First-principles data

Formula; Symmetry; Method; Computed bandgap [eV]
InGaAl₂P₄; P4̄m2; HSE06; 2.27
ScCuGe; P6̄2m; WC; 0.00